First-principles data

SrZn2GaSi (No. 107) / HSE / formation energy: -0.4 eV/atom
MgLaCuP2 (No. 156), -2.4% (11-20) biaxial strain, out-of-plane dimension fixed / OFR2 / theoretical smallest direct gap: 1.207 eV
Li4AgCl5 (R3m), on the lattice of Li4AgBr5 / GGA-PBEsol / lowest optical phonon at the zone centre (negative if imaginary): 27.54 cm⁻¹ / mean electronic relative permittivity: 2.585 / long-wavelength refractive index (mean over directions): 1.608 / birefringence (extraordinary less ordinary index): -0.022
K2SrMg2S4 (No. 12) / HSE / lowest optical phonon at the zone centre (negative if imaginary): 48.48 cm⁻¹